Relaxed structures from a DFT study of these cases:
- a Si vacancy with added 2 H near the interface of nitrided SiO2 on 4H-SiC(11-20)
- a Si vacancy near the interface of nitrided SiO2 on 4H-SiC(11-20)

They can include metastable forms and reference structures, such as a clean host or a free molecule. Learned potentials proposed many of the starting structures, and made any amorphous part.

A periodic cell (C68H6N12O60Si106, charge +3, net moment 1 μB), relaxed in HSE06:
252
Lattice="10.6618 0 0 0 10.0772 0 0.2082 1.0451 27.3764" pbc="T T T"
Si 2.637 0.163 0.604
C 2.729 2.122 0.58
Si 0.957 2.873 0.644
Si 8.019 0.395 0.729
Si 9.958 5.38 0.679
Si 6.202 7.809 0.717
C 6.308 9.681 0.72
Si 6.27 2.844 0.793
Si 4.596 5.275 0.789
Si 0.945 7.836 0.777
N 7.851 2.14 0.936
N 0.877 4.633 0.871
N 6.215 4.593 0.92
N 4.637 7.023 0.936
N 10.024 7.125 0.921
N 1.014 9.595 0.876
C 0.046 2.118 2.148
C 8.941 4.658 2.134
C 3.625 9.649 2.144
Si 0.08 0.23 2.175
Si 5.38 0.255 2.205
Si 3.587 2.734 2.204
Si 8.918 2.768 2.179
C 3.587 4.63 2.235
Si 1.825 5.264 2.204
Si 7.173 5.275 2.2
C 1.884 7.143 2.234
C 7.214 7.162 2.165
Si 3.653 7.743 2.213
Si 8.989 7.789 2.181
C 8.969 9.691 2.168
C 5.35 2.135 2.264
Si 2.724 0.208 3.707
Si 8.075 0.239 3.729
C 2.699 2.107 3.741
Si 0.925 2.741 3.718
Si 9.831 5.272 3.716
Si 0.965 7.784 3.749
Si 6.307 7.787 3.726
C 6.294 9.679 3.744
C 8.069 2.139 3.764
Si 6.279 2.756 3.761
C 0.941 4.634 3.76
C 6.291 4.649 3.77
Si 4.503 5.264 3.757
C 4.528 7.164 3.782
C 9.841 7.172 3.76
C 0.945 9.675 3.755
Si 0.065 0.23 5.276
Si 5.397 0.23 5.265
C 0.057 2.122 5.288
C 5.386 2.122 5.301
Si 3.607 2.74 5.267
Si 8.948 2.75 5.281
C 3.613 4.63 5.301
C 8.949 4.639 5.28
Si 1.838 5.262 5.275
Si 7.177 5.27 5.278
C 1.853 7.159 5.298
C 7.188 7.164 5.285
Si 3.627 7.788 5.283
Si 8.96 7.789 5.273
C 3.62 9.675 5.279
C 8.951 9.677 5.29
C 2.724 2.124 6.833
C 8.053 2.122 6.837
Si 0.949 2.746 6.805
Si 6.279 2.746 6.811
C 0.955 4.634 6.831
C 6.284 4.635 6.831
Si 4.509 5.266 6.811
Si 9.846 5.265 6.796
C 4.519 7.163 6.843
C 9.852 7.159 6.824
Si 0.964 7.787 6.806
Si 6.289 7.789 6.789
C 0.952 9.674 6.84
C 6.282 9.674 6.83
Si 2.725 10.31 6.801
Si 8.058 10.309 6.805
Si 8.946 2.739 8.349
Si 1.849 5.264 8.342
Si 7.185 5.259 8.328
C 7.19 7.157 8.346
Si 3.627 7.796 8.346
Si 8.967 7.784 8.324
Si 5.384 10.309 8.335
C 5.386 2.121 8.369
C 10.72 2.121 8.366
Si 3.61 2.755 8.353
C 3.626 4.643 8.37
C 8.954 4.628 8.358
C 1.862 7.161 8.362
C 3.609 9.683 8.378
C 8.943 9.668 8.372
Si 10.718 10.309 8.354
Si 6.295 7.788 9.815
C 2.718 2.149 9.926
C 8.045 2.107 9.913
Si 0.935 2.743 9.889
Si 6.276 2.746 9.872
C 0.966 4.63 9.901
C 6.292 4.642 9.89
Si 9.857 5.238 9.868
Si 4.515 5.274 9.881
C 9.867 7.139 9.868
C 4.543 7.176 9.941
Si 0.975 7.787 9.862
C 0.93 9.674 9.932
C 6.277 9.66 9.926
Si 2.695 10.337 9.883
Si 8.051 10.3 9.883
N 7.32 7.065 11.243
C 10.7 2.103 11.445
C 5.387 2.159 11.44
Si 8.919 2.695 11.447
C 8.954 4.597 11.436
Si 7.208 5.208 11.38
Si 1.859 5.259 11.416
C 1.857 7.17 11.42
Si 9.037 7.753 11.368
Si 3.589 7.861 11.391
Si 5.314 10.353 11.368
Si 3.591 2.79 11.461
C 3.665 4.701 11.453
C 8.905 9.622 11.465
C 3.563 9.725 11.458
Si 10.704 10.291 11.472
H 6.842 7.403 12.118
Si 9.882 5.212 12.94
C 9.869 7.114 12.918
C 7.986 2.05 13.045
C 2.669 2.173 13.046
Si 0.892 2.709 12.999
Si 6.259 2.794 12.984
C 0.968 4.615 12.968
C 6.347 4.749 13.003
Si 4.554 5.356 12.994
Si 0.991 7.771 12.962
C 5.713 8.235 13.037
C 6.124 9.582 13.009
Si 7.986 10.214 12.973
Si 2.67 10.373 13.01
C 4.611 7.382 13.078
C 0.915 9.652 13.082
N 2.014 7.113 14.226
N 10.57 1.951 14.304
N 5.224 2.202 14.266
N 3.548 4.695 14.278
Si 1.92 5.372 14.398
Si 8.886 7.517 14.431
N 8.913 9.458 14.416
Si 5.252 10.541 14.45
Si 8.997 2.701 14.536
Si 3.64 2.941 14.477
C 9.071 4.59 14.549
Si 7.38 5.417 14.474
C 3.566 9.774 14.539
Si 3.501 7.922 14.581
Si 10.656 10.309 14.587
H 8.396 9.724 15.264
H 3.031 10.162 15.415
O 6.351 10.131 15.556
O 1.001 5.103 15.719
O 9.748 7.02 15.728
H 8.424 2.189 15.8
O 6.482 5.143 15.769
O 4.154 7.378 15.933
O 3.145 2.606 15.987
Si 10.069 5.405 15.958
O 0.404 9.886 16.093
O 4.183 4.738 17.076
Si 5.754 5.128 17.217
Si 6.374 10.062 17.181
Si 3.351 3.393 17.43
O 9.599 4.985 17.419
Si 4.613 7.645 17.481
O 5.102 9.181 17.594
O 7.762 9.371 17.552
O 6.406 1.481 17.695
O 5.838 6.636 17.767
Si 0.538 9.996 17.76
O 0.445 1.479 18.092
O 1.921 3.614 18.097
O 6.455 4.042 18.158
O 1.95 9.423 18.261
O 4.263 2.577 18.483
O 3.41 7.358 18.489
O 10.051 9.179 18.541
Si 5.869 2.627 18.688
Si 0.98 2.675 19.041
Si 9.893 5.009 19.029
Si 8.505 9.292 19.012
O 0.436 6.045 19.329
Si 2.726 8.526 19.387
O 10.343 3.525 19.467
O 7.875 8.012 19.744
O 8.605 5.496 19.873
O 8.24 10.605 19.909
O 3.934 9.332 20.069
O 6.358 2.378 20.172
O 1.847 2.144 20.274
O 1.751 7.931 20.514
Si 0.64 6.794 20.766
Si 8.408 6.864 20.754
Si 7.213 1.24 20.96
O 9.869 7.412 21.204
O 6.14 10.191 21.417
Si 4.565 9.8 21.489
O 3.755 1.057 21.848
Si 2.358 1.841 21.774
O 1.018 5.723 21.909
O 7.434 6.625 21.998
O 8.067 1.989 22.101
O 1.183 0.973 22.474
O 4.326 8.597 22.529
O 2.648 3.181 22.629
O 9.685 4.128 22.666
O 7.006 4.23 22.931
Si 8.327 3.292 23.048
Si 0.183 5.163 23.189
Si 6.834 5.805 23.285
O 5.303 6.317 23.551
Si 4.944 7.891 23.843
O 10.192 6.382 23.99
O 6.397 8.536 24.064
Si 1.016 10.85 24.073
Si 2.321 3.399 24.201
O 1.218 4.557 24.256
O 10.128 10.734 24.435
O 1.894 9.595 24.54
O 8.566 2.783 24.569
O 7.7 5.999 24.647
O 1.647 2.067 24.814
O 7.555 10.524 25.041
O 3.605 3.738 25.104
Si 9.1 6.67 25.12
O 4.003 8.235 25.126
O 8.887 8.266 25.073
Si 8.888 1.335 25.197
Si 7.43 8.935 25.208
Si 2.846 9.175 25.768
Si 4.052 3.985 26.627
O 9.533 6.126 26.588
O 6.901 8.395 26.633
O 3.391 10.485 26.63
O 9.17 1.327 26.787
H 0.414 3.604 26.795
O 1.9 8.367 26.809
O 5.598 3.462 26.853
O 4.119 5.609 26.868
H 5.977 11.073 27.205

A periodic cell (C68H6N12O60Si106, charge +3, net moment 1 μB), relaxed in HSE06:
252
Lattice="10.6618 0 0 0 10.0772 0 0.2082 1.0451 27.3764" pbc="T T T"
Si 2.635 0.162 0.606
C 2.727 2.119 0.581
Si 0.956 2.869 0.644
Si 8.018 0.39 0.73
Si 9.957 5.377 0.677
Si 6.201 7.804 0.717
C 6.307 9.676 0.719
Si 6.268 2.839 0.791
Si 4.595 5.271 0.789
Si 0.942 7.833 0.776
N 7.85 2.135 0.932
N 0.877 4.629 0.869
N 6.214 4.588 0.917
N 4.636 7.019 0.935
N 10.022 7.122 0.92
N 1.012 9.593 0.876
C 0.045 2.114 2.147
C 8.94 4.653 2.13
C 3.624 9.644 2.143
Si 0.079 0.226 2.176
Si 5.379 0.249 2.205
Si 3.586 2.729 2.204
Si 8.916 2.763 2.176
C 3.586 4.626 2.236
Si 1.824 5.259 2.203
Si 7.172 5.269 2.198
C 1.883 7.139 2.231
C 7.214 7.156 2.165
Si 3.653 7.738 2.213
Si 8.988 7.784 2.181
C 8.968 9.685 2.168
C 5.349 2.13 2.261
Si 2.724 0.202 3.707
Si 8.075 0.233 3.727
C 2.697 2.1 3.74
Si 0.924 2.736 3.717
Si 9.829 5.266 3.713
Si 0.965 7.778 3.748
Si 6.306 7.782 3.726
C 6.294 9.673 3.742
C 8.068 2.133 3.76
Si 6.278 2.75 3.759
C 0.94 4.628 3.758
C 6.29 4.643 3.768
Si 4.502 5.258 3.758
C 4.528 7.158 3.782
C 9.841 7.166 3.757
C 0.945 9.67 3.754
Si 0.066 0.223 5.275
Si 5.397 0.223 5.263
C 0.056 2.115 5.285
C 5.385 2.114 5.298
Si 3.605 2.733 5.267
Si 8.946 2.744 5.277
C 3.611 4.623 5.302
C 8.947 4.632 5.275
Si 1.836 5.256 5.274
Si 7.174 5.263 5.276
C 1.854 7.152 5.295
C 7.188 7.157 5.287
Si 3.628 7.781 5.284
Si 8.962 7.784 5.271
C 3.621 9.668 5.279
C 8.952 9.67 5.285
C 2.722 2.115 6.832
C 8.051 2.115 6.83
Si 0.948 2.739 6.803
Si 6.277 2.737 6.808
C 0.952 4.627 6.829
C 6.28 4.627 6.825
Si 4.506 5.256 6.814
Si 9.844 5.259 6.792
C 4.518 7.154 6.845
C 9.855 7.152 6.817
Si 0.967 7.78 6.806
Si 6.285 7.785 6.79
C 0.955 9.667 6.838
C 6.283 9.667 6.827
Si 2.727 10.301 6.804
Si 8.06 10.302 6.8
Si 8.944 2.733 8.34
C 8.948 4.62 8.348
Si 7.179 5.247 8.323
Si 1.843 5.257 8.341
Si 8.973 7.781 8.317
Si 5.384 10.297 8.335
C 5.385 2.113 8.366
C 10.718 2.114 8.361
Si 3.607 2.74 8.355
C 3.618 4.63 8.375
C 7.201 7.141 8.351
C 1.862 7.153 8.364
Si 3.629 7.788 8.351
C 3.613 9.672 8.378
C 8.95 9.664 8.361
Si 0.063 10.302 8.354
Si 6.281 7.791 9.796
C 2.711 2.128 9.925
C 8.042 2.106 9.9
Si 0.932 2.735 9.884
Si 6.27 2.729 9.878
C 0.953 4.625 9.897
C 6.283 4.642 9.883
Si 9.848 5.242 9.854
Si 4.505 5.261 9.886
C 9.861 7.136 9.859
C 4.549 7.158 9.945
Si 0.984 7.786 9.873
C 6.288 9.644 9.912
C 0.941 9.67 9.931
Si 2.717 10.311 9.901
Si 8.055 10.295 9.869
Si 8.975 7.731 11.346
C 5.376 2.104 11.424
C 10.688 2.108 11.437
Si 8.908 2.716 11.428
Si 3.592 2.752 11.45
C 8.947 4.62 11.42
Si 1.833 5.271 11.407
Si 7.201 5.266 11.367
C 1.879 7.177 11.42
C 8.903 9.623 11.442
Si 5.379 10.262 11.429
C 3.619 4.668 11.463
Si 3.673 7.82 11.467
C 3.59 9.697 11.47
Si 10.706 10.288 11.46
Si 6.227 2.763 12.937
C 6.262 4.677 12.937
Si 9.826 5.269 12.932
Si 4.542 5.381 12.923
C 9.864 7.169 12.911
Si 1 7.805 12.938
Si 7.968 10.268 12.917
C 7.974 2.09 13.006
C 2.647 2.159 13.044
Si 0.865 2.721 12.991
C 0.925 4.627 12.964
C 6.235 9.508 13.002
Si 2.698 10.342 13.013
C 4.707 7.29 13.072
C 0.92 9.685 13.089
C 6.095 7.974 13.272
N 7.153 7.258 13.981
N 5.226 2.139 14.243
N 2.037 7.124 14.191
N 10.537 2.031 14.311
Si 8.818 7.775 14.298
N 3.513 4.676 14.359
Si 1.774 5.432 14.389
Si 7.156 5.456 14.352
N 8.936 9.602 14.382
Si 5.345 10.444 14.4
Si 3.635 2.799 14.472
Si 8.935 2.776 14.5
C 8.916 4.7 14.494
Si 3.601 7.859 14.501
C 3.63 9.717 14.516
Si 10.654 10.383 14.583
H 8.375 9.859 15.208
H 3.939 4.98 15.254
H 3.122 10.061 15.426
O 6.395 10.13 15.585
O 6.365 5.108 15.71
O 0.806 5.265 15.686
O 9.392 7.112 15.664
H 8.369 2.271 15.77
Si 9.851 5.53 15.907
O 4.139 7.287 15.91
O 3.15 2.553 16
O 0.391 9.923 16.087
O 4.16 4.694 17.022
Si 5.744 5.101 17.202
Si 6.348 10.034 17.195
Si 3.325 3.353 17.442
O 9.453 5.116 17.392
Si 4.581 7.606 17.45
O 5.068 9.138 17.549
O 7.736 9.371 17.6
O 6.325 1.442 17.74
O 5.801 6.595 17.776
Si 0.521 10.006 17.756
O 0.417 1.487 18.092
O 1.883 3.619 18.054
O 6.438 4.009 18.129
O 1.935 9.435 18.263
O 3.362 7.332 18.445
O 4.229 2.608 18.541
O 10.038 9.189 18.547
Si 5.843 2.617 18.714
Si 0.918 2.711 19.015
Si 9.813 5.064 18.989
Si 8.497 9.313 19.041
O 0.381 6.067 19.301
O 10.263 3.563 19.364
Si 2.711 8.505 19.364
O 7.856 8.048 19.79
O 8.555 5.526 19.885
O 8.247 10.634 19.932
O 3.947 9.271 20.043
O 6.359 2.408 20.193
O 1.766 2.228 20.28
O 1.738 7.913 20.496
Si 0.613 6.79 20.749
Si 8.386 6.887 20.782
Si 7.201 1.254 20.975
O 9.858 7.42 21.215
O 6.117 10.202 21.399
Si 4.544 9.796 21.459
O 3.714 1.059 21.741
Si 2.328 1.863 21.749
O 0.989 5.705 21.879
O 7.423 6.641 22.029
O 8.04 1.989 22.132
O 1.171 0.985 22.465
O 4.308 8.626 22.535
O 2.663 3.175 22.629
O 9.67 4.118 22.667
O 6.99 4.24 22.949
Si 8.308 3.297 23.069
Si 10.83 5.158 23.177
Si 6.817 5.814 23.306
O 5.285 6.332 23.555
Si 4.932 7.908 23.843
O 10.173 6.374 23.978
O 6.388 8.547 24.062
Si 1.006 10.86 24.066
Si 2.32 3.403 24.196
O 1.219 4.564 24.234
O 10.118 10.745 24.425
O 1.885 9.605 24.534
O 8.554 2.793 24.589
O 7.684 6.005 24.667
O 1.636 2.076 24.807
O 7.55 10.527 25.043
O 3.6 3.74 25.104
Si 9.093 6.671 25.12
O 3.993 8.246 25.125
O 8.882 8.268 25.064
Si 8.882 1.339 25.201
Si 7.426 8.938 25.207
Si 2.834 9.184 25.765
Si 4.048 3.983 26.628
O 9.538 6.128 26.583
O 6.902 8.393 26.631
O 3.384 10.49 26.627
O 9.172 1.319 26.789
H 0.416 3.603 26.792
O 1.891 8.37 26.802
O 5.595 3.459 26.851
O 4.116 5.606 26.868
H 5.976 11.068 27.204

A periodic cell (C68H6N12O60Si106, charge +2), relaxed in HSE06:
252
Lattice="10.6618 0 0 0 10.0772 0 0.2082 1.0451 27.3764" pbc="T T T"
Si 2.638 0.162 0.608
C 2.729 2.123 0.58
Si 0.957 2.874 0.649
Si 8.019 0.397 0.734
Si 9.957 5.38 0.685
Si 6.203 7.809 0.722
C 6.308 9.682 0.719
Si 6.27 2.845 0.798
Si 4.596 5.276 0.793
Si 0.944 7.835 0.781
N 7.852 2.142 0.934
N 0.878 4.634 0.87
N 6.216 4.595 0.92
N 4.636 7.025 0.931
N 10.022 7.126 0.919
N 1.013 9.596 0.872
C 0.046 2.12 2.147
C 8.94 4.66 2.134
C 3.624 9.65 2.142
Si 0.08 0.231 2.179
Si 5.38 0.256 2.21
Si 3.587 2.735 2.209
Si 8.917 2.769 2.184
C 3.587 4.632 2.236
Si 1.824 5.265 2.209
Si 7.172 5.277 2.206
C 1.884 7.145 2.233
C 7.214 7.163 2.166
Si 3.654 7.744 2.217
Si 8.988 7.79 2.187
C 8.969 9.693 2.167
C 5.35 2.137 2.264
Si 2.724 0.21 3.711
Si 8.074 0.241 3.734
C 2.698 2.109 3.74
Si 0.924 2.744 3.724
Si 9.829 5.275 3.724
Si 6.306 7.79 3.733
C 6.293 9.682 3.743
C 8.068 2.142 3.763
Si 6.278 2.759 3.767
C 0.94 4.636 3.759
C 6.291 4.652 3.772
Si 4.502 5.267 3.764
C 4.527 7.167 3.78
C 9.839 7.175 3.76
Si 0.964 7.786 3.754
C 0.944 9.678 3.753
Si 0.064 0.232 5.281
Si 5.397 0.233 5.271
C 0.055 2.125 5.286
C 5.385 2.126 5.301
Si 3.606 2.744 5.272
Si 8.945 2.753 5.287
C 3.612 4.634 5.3
C 8.947 4.642 5.281
Si 1.836 5.266 5.281
Si 7.174 5.275 5.288
C 1.851 7.162 5.295
C 7.185 7.169 5.286
Si 3.627 7.79 5.289
Si 8.958 7.792 5.282
C 3.618 9.679 5.275
C 8.95 9.68 5.288
C 2.722 2.128 6.83
C 8.052 2.127 6.836
Si 0.947 2.75 6.81
Si 6.277 2.752 6.819
C 0.952 4.638 6.83
C 6.283 4.641 6.834
Si 4.508 5.272 6.818
Si 9.842 5.27 6.806
C 4.515 7.168 6.837
C 9.849 7.164 6.825
Si 0.962 7.789 6.813
Si 6.287 7.793 6.804
C 0.95 9.678 6.836
C 6.279 9.68 6.825
Si 2.725 10.313 6.806
Si 8.055 10.312 6.812
Si 1.847 5.27 8.346
Si 7.18 5.275 8.345
C 7.179 7.169 8.349
Si 8.956 7.784 8.337
Si 5.388 10.308 8.345
C 5.387 2.127 8.369
C 10.717 2.124 8.362
Si 8.943 2.745 8.355
Si 3.612 2.76 8.355
C 3.624 4.648 8.369
C 8.951 4.633 8.359
C 1.859 7.166 8.358
Si 3.631 7.798 8.355
C 3.607 9.688 8.369
C 8.94 9.673 8.369
Si 10.712 10.31 8.357
C 8.043 2.113 9.91
C 2.716 2.153 9.919
Si 0.933 2.747 9.888
Si 6.275 2.764 9.88
C 0.961 4.633 9.898
C 6.294 4.657 9.903
Si 4.519 5.286 9.884
Si 9.848 5.252 9.877
C 9.856 7.149 9.877
C 4.541 7.182 9.926
Si 0.96 7.787 9.864
Si 6.322 7.769 9.887
C 0.927 9.677 9.923
C 6.276 9.661 9.913
Si 2.694 10.338 9.88
Si 8.043 10.302 9.887
N 7.291 7.089 11.26
C 10.697 2.102 11.438
C 5.388 2.162 11.431
Si 8.915 2.707 11.444
C 8.943 4.608 11.44
Si 1.866 5.263 11.407
Si 7.199 5.305 11.399
C 1.853 7.17 11.399
Si 8.95 7.731 11.378
Si 3.599 7.854 11.396
C 3.558 9.729 11.434
Si 5.326 10.342 11.373
Si 3.601 2.792 11.452
C 3.67 4.702 11.452
C 8.903 9.62 11.461
Si 10.693 10.283 11.463
Si 9.892 5.206 12.929
C 9.876 7.103 12.913
Si 0.996 7.756 12.938
C 6.134 9.565 12.929
C 7.992 2.044 13.039
C 2.674 2.158 13.034
Si 0.899 2.698 12.986
Si 6.268 2.795 12.97
C 0.978 4.604 12.959
C 6.356 4.743 13.02
Si 4.57 5.366 12.995
C 4.611 7.362 12.967
Si 7.972 10.199 12.961
Si 2.676 10.358 12.984
C 5.835 8.13 13.121
C 0.921 9.638 13.071
H 6.612 7.603 13.667
N 5.236 2.161 14.245
N 2.049 7.091 14.193
N 10.583 1.933 14.296
N 3.566 4.667 14.275
Si 1.945 5.35 14.378
Si 8.931 7.484 14.442
N 8.925 9.437 14.413
Si 5.279 10.496 14.396
Si 9.01 2.68 14.521
Si 3.655 2.912 14.455
Si 7.416 5.38 14.486
Si 3.547 7.891 14.513
C 3.588 9.742 14.502
C 9.102 4.563 14.55
Si 10.66 10.29 14.567
H 8.409 9.706 15.258
H 3.062 10.117 15.388
O 6.357 10.089 15.533
O 1.04 5.08 15.714
O 9.809 6.996 15.737
H 8.442 2.166 15.789
O 6.528 5.104 15.795
Si 10.107 5.376 15.944
O 4.212 7.359 15.877
O 3.16 2.579 15.974
O 0.409 9.876 16.085
O 4.197 4.715 17.074
Si 5.768 5.105 17.218
Si 6.374 10.044 17.152
Si 3.36 3.368 17.407
O 9.629 4.955 17.41
Si 4.621 7.626 17.434
O 7.761 9.357 17.545
O 5.106 9.162 17.579
O 6.409 1.461 17.678
Si 0.539 9.987 17.741
O 5.835 6.616 17.766
O 0.437 1.467 18.094
O 1.932 3.591 18.088
O 6.453 4.024 18.181
O 1.953 9.431 18.265
O 3.399 7.352 18.43
O 4.261 2.549 18.471
O 10.056 9.166 18.531
Si 5.866 2.6 18.675
Si 0.99 2.66 19.032
Si 9.91 4.992 19.015
Si 8.51 9.279 18.996
O 0.452 6.031 19.319
Si 2.739 8.509 19.357
O 10.362 3.515 19.476
O 7.886 7.999 19.737
O 8.624 5.484 19.863
O 8.247 10.586 19.905
O 3.957 9.29 20.055
O 6.346 2.341 20.164
O 1.854 2.131 20.271
O 1.774 7.909 20.495
Si 8.424 6.851 20.742
Si 0.655 6.782 20.751
Si 7.214 1.218 20.951
O 9.885 7.402 21.194
O 6.149 10.165 21.42
Si 4.572 9.77 21.476
O 3.756 1.026 21.828
Si 2.367 1.824 21.766
O 1.026 5.715 21.902
O 7.452 6.613 21.991
O 8.066 1.978 22.089
O 1.188 0.966 22.475
O 4.33 8.578 22.527
O 2.672 3.157 22.629
O 9.689 4.12 22.656
O 7.011 4.221 22.923
Si 8.331 3.28 23.036
Si 0.189 5.154 23.179
Si 6.846 5.797 23.278
O 5.315 6.308 23.546
Si 4.948 7.88 23.845
O 10.201 6.369 23.988
O 6.4 8.526 24.066
Si 1.024 10.843 24.075
Si 2.334 3.387 24.197
O 1.226 4.541 24.238
O 10.137 10.729 24.439
O 1.903 9.587 24.537
O 8.572 2.774 24.556
O 7.711 5.987 24.64
O 1.657 2.059 24.813
O 7.563 10.515 25.029
O 3.611 3.738 25.104
Si 9.108 6.66 25.12
O 4.005 8.227 25.125
O 8.89 8.256 25.065
Si 8.892 1.33 25.196
Si 7.435 8.928 25.21
Si 2.85 9.17 25.774
Si 4.052 3.986 26.632
O 9.54 6.123 26.587
O 6.909 8.397 26.636
O 3.392 10.482 26.629
O 9.165 1.328 26.784
H 0.421 3.608 26.794
O 1.897 8.366 26.807
O 5.6 3.465 26.853
O 4.121 5.61 26.867
H 5.976 11.073 27.205
